ZnHgS₂ in Pm, neutral S vacancy (site 6 of 6), 24-atom cell; HSE03; calculated widest gap near the Fermi level: 1.514 eV; calculated gap between filled and empty levels: 1.514 eV